crystal, symmetry, system, theory, remark, result
a single Al adatom on monolayer WSe2 under 1.5% of biaxial tension, -, -, DFT-PBEsol, the same calculation in r2SCAN+rVV10 missed its lab check on metal adatoms, adsorption energy from the free atom (negative if bound) -1.249 eV
pristine Pt(111), -, "ordered monolayer of the thiol C7H8S (R-SH → RS* + ½ H2, R = benzyl), grafting density 4.28 molecules/nm², 2 per simulation cell", rev-vdW-DF2, this kind of calculation missed its lab check, "monolayer thickness (from the uncoated surface's top atom to the molecules', not counting H) 6.5 Å"
amorphous 1:3:2 indium-gallium-zinc oxide, -, "O atom (neighbours Ga at 1.87 Å (which has 4 O), Ga at 1.88 Å (4 O), In at 2.16 Å (5 O); 2.72 Å from the defect) at an O vacancy (charge +2; the missing O was bonded to 2 In and 1 Ga; nearest metals In at 2.2 Å, Ga at 2.8 Å, In at 3.0 Å, Zn at 3.2 Å and Ga at 3.3 Å), broadening of 1 eV, energy axis shifted so the ZnO peak matches experiment", r2SCAN with half a core hole, such values missed their lab check; a learned potential made the glass, onset of the O K-edge absorption (where the cross-section reaches 0.25 Mb) 531.74 eV; centroid of the O K-edge absorption (over 528 to 548 eV) 538.65 eV; peak energy of the O K-edge absorption (1st of 2 peaks) 535.6 eV; peak energy of the O K-edge absorption (2nd of 2 peaks) 537.9 eV
"XeF2 adsorption on fluorinated bixbyite In2O3(111), bridging F coverage 3.4 nm⁻²", -, "undissociated, 0.56 molecules/nm²", r2SCAN+rVV10, "at best metastable, as a reacted form is lower in r2SCAN+rVV10", deformation energy of the surface 0.07 eV; deformation energy of the adsorbate 0.07 eV; interaction energy of the deformed adsorbate and surface -1.01 eV; nonlocal dispersion term of the adsorption energy -0.22 eV; zero-point energy change on adsorption 0.02 eV; highest harmonic wavenumber of the adsorbate 555 cm-1
Si(111) with a full monolayer of CH3 in on-top sites, -, "reacted CF2 (turned into C2H3F2 (with CH3 from the slab, on Si)), surface coverage 0.87 nm⁻²", r2SCAN on r2SCAN+rVV10 geometries, other products may be lower, shift of the vacuum level by the adsorbate (relative to the adsorbate-free surface) 0.13 eV
"fluorinated monoclinic HfO2(-111), with 18.3 F per nm²", -, "band of the Hf-F stretch of F bonded to three Hf (mixed with the skeletal bend at Hf bonded to four F and three O; skeletal bend at Hf bonded to five F and three O; 3 modes per cell), 1.3 nm² cell", DFT-PBEsol, "not checked against measurements; less sure, as it couples to atoms that were held", "infrared intensity (per cell, field normal to the surface) 0.1 km/mol"
an intermediate of the gas-phase ligand exchange Ni(dmap)2 + AlH3 → NiH(dmap) + AlH2(dmap), -, "singlet, with both the old and the new bonds, off the path; dmap: 1-dimethylamino-2-propoxide", PBE0-D3(BJ)//ωB97X-D3(BJ), not checked against measurements; spin-contaminated, enthalpy at 298 K relative to the separated reactants -169.3 kJ/mol
wurtzite AlN, -, "complex formed by Li at the Al position and Be at the Al position (LiAl–BeAl), charge -1, spin 1, about C1 symmetry, nucleus: Al with 4 N at 1.87 to 1.91 Å, 4.64 Å from the atom with the most spin", hybrid DFT (HSE06), the isotropic part lacks core polarization, principal ²⁷Al hyperfine value (smallest in size) -12.3 MHz; principal ²⁷Al hyperfine value (middle in size) -13.6 MHz; principal ²⁷Al hyperfine value (largest in size) -14.0 MHz
t-Hf0.5Zr0.5O2:Ba (P42/nmc) with 3.12% Ba on the cation sublattice and 1.56% charge-compensating V_O on the O sublattice, -, "coherent with the (111) plane of the polar phase at -3% biaxial strain, in its own most stable orientation, one SQS supercell (Zr16Hf15BaO63)", DFT (LDA), "the same calculation in r2SCAN+rVV10 missed its lab check; the tetragonal cell is distorted, and is tetragonal only on average", energy relative to the polar Pca21 film -27.4 meV per formula unit
the sublimation 1/2 Hf2(C7H17N2O)2(OEt)6(s) → HfC13H32N2O4(g) (C7H17N2O has SMILES CN(C)CC([O-])CN(C)C), -, "molecular crystal, space group P-1, 2 formula units per primitive cell, hypothetical packing copied from the Ti analogue, an ordered model of a disordered crystal", rev-vdW-DF2, this method missed its lab check on differences between like compounds; this functional's sublimation energies depend on the pseudopotentials, static sublimation energy (no vibrations) 180.5 kJ/mol; sublimation enthalpy at 298 K (estimated as the static energy minus 2RT) 175.5 kJ/mol
a-InGaO (In:Ga = 1:5), -, "mean spectrum of 64 random O atoms, pristine structure, 1 eV smearing, energy scale set by matching the ZnO peak to experiment", r2SCAN with a full core hole, not checked against measurements; a learned potential made the glass, peak cross-section of the O K-edge absorption (the only peak) 1.12 Mb
reaction ZrBr4* + SiI3* → ZrBr3* + SiBrI3* on ZrSi2(021) with Si termination (axis convention c < a < b), -, -, optB88-vdW//rev-vdW-DF2, "the same calculation in rev-vdW-DF2 missed its lab check; only an estimate, as no saddle converged; the top lies below the separated reactants or products", activation barrier from the separately adsorbed reactants 0.26 eV
amorphous 1:3:6 indium-gallium-zinc oxide, -, "Ga atom (neighbours O at 1.83, 1.85, 1.88 and 2.00 Å; nearest metal Zn at 3.10 Å; 2.0 Å from the defect) at an O vacancy (charge +2; the missing O was bonded to 1 Ga and 3 Zn; nearest metals Ga at 2.0 Å, Zn at 2.1 Å, Zn at 2.7 Å, Zn at 2.8 Å and Ga at 3.4 Å)", LAK on r2SCAN geometries, such values missed their lab check; a learned potential made the glass, quadrupole coupling C_Q of ⁷¹Ga 20.5 MHz; field-gradient asymmetry η 0.41
CoSi2, "Fm-3m, no. 225", "cleavage through a sheet of Sn on Si sites in the (111) plane, fluorite (C1) structure, 2.05 Sn atoms/nm², i.e. 1 per 4 primitive cells of the cleavage plane, no net charge in the cell, fracture between atomic planes separated by 1.53 Å, both surfaces terminated by Si", DFT (r2SCAN), -, "rigid separation energy (rigidly separated, far apart) 3.067 J/m²"
monoclinic ZrO2, P21/c, "Si on Zr's site next to a vacancy of O, charge -1, spin 1/2, on the O site with 3 Zr at a mean 2.09 Å, about C1 symmetry, nucleus: Zr with 7 O at 2.04 to 2.29 Å, 3.41 Å from the atom with the most spin", PBEsol on HSE06 geometries, the isotropic part lacks core polarization, axial ⁹¹Zr hyperfine coupling b (A∥ = a + 2b) -1.06 MHz
cubic Y2O3, Ia-3, "Ca on Y's site next to Hf on Y's site, in its lowest form at each charge", DFT (r2SCAN), not checked against measurements, lowest principal value of the elastic dipole (positive if it expands the crystal) (charge 0) -7.5 eV; middle principal value of the elastic dipole (positive if it expands the crystal) (charge 0) -6.0 eV; highest principal value of the elastic dipole (positive if it expands the crystal) (charge 0) -4.2 eV